Simulation summary

HSE06 predicts that Y3Cu2In3 (10-10) [P-62m] (12.9 Å thick film) (remark: doubtful: it includes the strain energy of another functional's geometry) has a surface energy per unit area of 1.35 J m⁻².
EAM (force field) predicts that the (001) surface of Ta2Mo [P4/nmm] (9.8 Å film) has a surface energy per unit area of 2.34 J m⁻².
PBEsol predicts that the (010) surface of La4N2SSe2 [C2/m] (4.0 Å film) has a surface energy per unit area of 0.73 J m⁻².
SevenNet-0 (machine-learned potential) predicts that the (010) surface of Pd5Se [C2/m] (6.5 Å film) has a surface energy per unit area of 0.84 J m⁻².
PBEsol predicts that ScRh3 (111) [Pm-3m] (4.5 Å thick film) has a surface energy per unit area of 2.15 J m⁻².
PBEsol predicts that the (11-20) surface of Zn3Al [R-3m] (8.4 Å film) has a surface energy per unit area of 0.91 J m⁻².
PBEsol predicts that BaAg3Sb2 (100) [C2/m] (7.9 Å thick film) has a surface energy per unit area of 0.73 J m⁻².
r2SCAN+rVV10 predicts that NiAgCu2 (100) [I4/mmm] (3.7 Å thick film) has a surface energy per unit area of 1.72 J m⁻².
r²SCAN gives Ti4MoNi (110) [P4/mmm] (6.6 Å thick film) a surface energy per unit area of 1.96 J m⁻².
r²SCAN predicts that Ir8Pd (001) [I4/mmm] (3.8 Å thick film) has a surface energy per unit area of 2.90 J m⁻².
PBEsol predicts that the (100) surface of Pt2CuAl [I4/mmm] (9.9 Å film) has a surface energy per unit area of 2.18 J m⁻².
r²SCAN gives KGeF3 (100) [P21/m] (13.5 Å thick film) a surface energy per unit area of 0.18 J m⁻².
r2SCAN+rVV10 gives Mn2Zn5 (110) [C2/c] (8.6 Å thick film) (remark: not the ground state; doubtful: it includes the strain energy of another functional's geometry) a surface energy per unit area of 1.53 J m⁻².
r²SCAN gives Ge5S2Se2Te (010) [Cm] (5.9 Å thick film) (remark: doubtful: it includes the strain energy of another functional's geometry) a surface energy per unit area of 0.30 J m⁻².
LDA gives Ba3SnCl2 (100) [Immm] (9.5 Å thick film) a surface energy per unit area of 0.70 J m⁻².
r²SCAN predicts that the (110) surface of RuNi3Al4 [P4/mmm] (6.2 Å film) has a surface energy per unit area of 1.88 J m⁻².